{"formula": "Li8Ce7Ge10", "sg": "Cmmm", "xc": "r²SCAN", "Ge–Ge nearest-neighbor distance [Å]": 2.50, "first-neighbor distance r(Li–Ge) [Å]": 2.59, "Li–Li nearest-neighbor distance [Å]": 2.60, "first-neighbor distance r(Ce–Ge) [Å]": 3.13, "first-neighbor distance r(Li–Ce) [Å]": 3.14}
{"formula": "TlAtBr4", "sg": "C2/c", "xc": "r²SCAN+rVV10", "first-neighbor distance r(At–Br) [Å]": 2.77, "first-neighbor distance r(Tl–Br) [Å]": 2.77}
{"formula": "CaYPt", "sg": "Pnma", "xc": "r²SCAN", "first-neighbor distance r(Y–Pt) [Å]": 2.86, "first-neighbor distance r(Ca–Pt) [Å]": 3.14}
{"formula": "Pt5GaSb", "sg": "P4/mmm", "xc": "r²SCAN", "first-neighbor distance r(Pt–Sb) [Å]": 2.69, "first-neighbor distance r(Pt–Ga) [Å]": 2.76, "Pt–Pt nearest-neighbor distance [Å]": 2.76}
{"formula": "MnNi4Zn3", "sg": "R-3m", "xc": "r²SCAN", "first-neighbor distance r(Ni–Zn) [Å]": 2.46, "first-neighbor distance r(Mn–Ni) [Å]": 2.49}
{"formula": "Ba2Co3N2", "sg": "Cmce", "xc": "r²SCAN", "first-neighbor distance r(Co–N) [Å]": 1.79, "first-neighbor distance r(Ba–N) [Å]": 2.79}
{"formula": "RbK2GdF6", "sg": "C2/m", "xc": "r²SCAN", "first-neighbor distance r(Gd–F) [Å]": 2.22, "first-neighbor distance r(K–F) [Å]": 2.61, "first-neighbor distance r(Rb–F) [Å]": 2.72}
{"formula": "TlCuUTe4", "sg": "P21/m", "xc": "r²SCAN+rVV10", "first-neighbor distance r(Cu–Te) [Å]": 2.53, "first-neighbor distance r(U–Te) [Å]": 2.99, "first-neighbor distance r(Tl–Te) [Å]": 3.39}